Simulation summary

1. Cd₂(CN₂)F₂ (space group C2/m): DFT-r2SCAN m*h,b 0.72 m_0, hole mass 5° off the a-axis 1.8 m_0, effective mass of holes at 5° to the ab-plane normal 32 m_0
2. Li2CaSiSe4 (space group I-42m): DFT-r2SCAN effective hole mass parallel to the ab plane 0.51 m_0, hole eff. mass (c direction) 1.2 m_0
3. KCuPO4 (space group P21): DFT-r2SCAN m*h,b 27 m_0
4. Cu2ZrTeS2 (space group C2/m): DFT-r2SCAN m*h,b 0.24 m_0, hole mass 4° off the a-axis 1.6 m_0, effective mass of holes at 4° to the ab-plane normal 9.8 m_0
5. Li4GdBiO6 (space group C2): DFT-r2SCAN hole effective mass along a direction 8° from [101̄] 2.3 m_0, hole effective mass along a direction 11° from [101] 3.2 m_0, m*h,b 9.9 m_0
6. gadolinium tungsten oxide Gd₂W₂O₇ (space group I4₁/a): r2SCAN+U effective hole mass parallel to the ab plane 1.5 m_0, hole eff. mass (c direction) 4.7 m_0
7. francium sodium bromide FrNaBr₂ (space group P4/nmm): r2SCAN+rVV10 effective hole mass parallel to the ab plane 1.2 m_0, hole eff. mass (c direction) 21 m_0
8. KRhHCl6 (space group P1): r2SCAN+rVV10 hole mass 14° off the a-axis 3.9 m_0, effective mass of holes at 11° to the b-axis 6.8 m_0, effective mass of holes at 2° to the ab-plane normal 30 m_0
9. MgMn₂(PO₄)₂ (space group C2): r2SCAN+U hole effective mass along a direction 3° from [101] 0.80 m_0, m*h,b 13 m_0, hole effective mass along a direction 4° from [101̄] 24 m_0
10. rubidium strontium calcium chloride Rb₂SrCaCl₆ (space group P2₁/c): r2SCAN+rVV10 hole mass 5° off the a-axis 12 m_0, effective mass of holes at 5° to the ab-plane normal 14 m_0, m*h,b 16 m_0
11. lithium iron oxide Li₆FeO₄ (space group P4₂/nmc): r2SCAN+U effective hole mass parallel to the ab plane 16 m_0, hole eff. mass (c direction) 5.6 m_0
12. RbNbWO6 (space group Imma): DFT-r2SCAN m*h,b 1.4 m_0, hole eff. mass (c direction) 2.6 m_0, m*h,a 4.6 m_0
13. Li₂Ta₂O₃F₆ (space group P3₁21): DFT-r2SCAN effective hole mass parallel to the ab plane 1.6 m_0
14. thallium strontium chromium fluoride TlSrCrF₆ (space group Imma): r2SCAN+U m*h,b 3.2 m_0, hole eff. mass (c direction) 4.1 m_0, m*h,a 7.2 m_0
15. C₂₂H₄₆N₆S₂ (space group P1̄): r2SCAN+rVV10 hole effective mass along a direction 12° from [011] 34 m_0, hole effective mass along a direction 15° from [011̄] 41 m_0
16. lithium mercury plutonium oxide LiHgPuO₅ (space group C2/c): DFT-r2SCAN m*h,b 1.8 m_0, m* of holes at 13° from the normal to (100) 5.5 m_0, hole eff. mass (13° from c) 8.0 m_0
17. potassium thallium fluoride K₅TlF₆ (space group C2/m): DFT-r2SCAN hole effective mass along a direction 3° from [101̄] 5.5 m_0, m*h,b 14 m_0, hole effective mass along a direction 3° from [101] 16 m_0
18. Y6IrI10 (space group P-1): r2SCAN+rVV10 hole eff. mass (2° from c) 0.75 m_0, hole effective mass along a direction 24° from [110] 5.8 m_0, hole effective mass along a direction 12° from [11̄0] 6.9 m_0
19. Cs₄KH₃F₂ (space group Immm): r2SCAN+rVV10 m*h,b 0.94 m_0, m*h,a 1.2 m_0
20. thallium calcium oxide Tl₂CaO₂ (space group R3̄m): r2SCAN+rVV10 effective hole mass parallel to the ab plane 1.1 m_0, hole eff. mass (c direction) 0.60 m_0
21. C₁₈H₁₄N₄O₂ (space group P1̄): r2SCAN+rVV10 hole effective mass along a direction 28° from [101̄] 6.3 m_0, hole effective mass along a direction 6° from [111] 15 m_0, hole effective mass along a direction 17° from [011̄] 19 m_0
22. C₁₁H₁₀Cl₂N₂O₄ (space group P1̄): r2SCAN+rVV10 hole effective mass along a direction 21° from [101] 4.9 m_0, hole effective mass along a direction 19° from [111̄] 25 m_0, hole effective mass along a direction 17° from [11̄1̄] 48 m_0
23. LaBiCu₂O₂Se₂ (space group P4mm): DFT-r2SCAN effective hole mass parallel to the ab plane 0.84 m_0, hole eff. mass (c direction) 14 m_0
24. radium zinc oxide RaZn₂O₃ (space group I4/mmm): DFT-r2SCAN effective hole mass parallel to the ab plane 0.76 m_0